{"formula": "HF adsorbed on Al-terminated RuAl(100) precovered with 14.9 F per nm²", "case": "1.07 nm² cell", "xc": "rev-vdW-DF2", "remark": "the surface itself rearranges", "adsorbate net charge from Bader charge analysis [e]": -0.02, "ΔΦ_ads [eV]": 0.57, "largest harmonic frequency of the adsorbed species [1/cm]": 3685}
{"formula": "Ir(acac)(CO)2 adsorbed on Ir(211) precovered with 6.6 CH3 per nm²", "case": "1.82 nm² cell, acac: acetylacetonate", "xc": "rev-vdW-DF2", "adsorbate net charge from Bader charge analysis [e]": -0.52, "ΔΦ_ads [eV]": 0.07, "largest harmonic frequency of the adsorbed species [1/cm]": 3110}
{"formula": "SiH3/Ru(10-15) with 1.8 acac nm⁻² preadsorbed", "case": "1.69 nm² cell, acac: acetylacetonate", "xc": "rev-vdW-DF2", "adsorbate net charge from Bader charge analysis [e]": 0.10, "ΔΦ_ads [eV]": 0.32, "largest harmonic frequency of the adsorbed species [1/cm]": 2101}
{"formula": "Rh(EtCp)(chd) adsorbed on Rh(211) precovered with 7.9 O per nm²", "case": "1.78 nm² cell, chd: 1,3-cyclohexadiene", "xc": "rev-vdW-DF2", "remark": "the layer rearranges into a higher form than its reference, and a lower one may exist; an adsorbate's ring lies on the surface, and has nearly left its metal", "adsorbate net charge from Bader charge analysis [e]": 0.66, "ΔΦ_ads [eV]": -1.37, "largest harmonic frequency of the adsorbed species [1/cm]": 3154}
{"formula": "HCOO adsorbed on Mo(110) precovered with 5.3 I per nm²", "case": "1.12 nm² cell", "xc": "rev-vdW-DF2", "adsorbate net charge from Bader charge analysis [e]": -0.73, "ΔΦ_ads [eV]": -0.16, "largest harmonic frequency of the adsorbed species [1/cm]": 2970}
{"formula": "SiH3SiH2 on Si-precovered (8.9 nm⁻²), Si-terminated Mo3Si(110)", "case": "periodic surface cell of 1.35 square nanometres", "xc": "rev-vdW-DF2", "adsorbate net charge from Bader charge analysis [e]": 0.17, "ΔΦ_ads [eV]": -0.22, "largest harmonic frequency of the adsorbed species [1/cm]": 2160}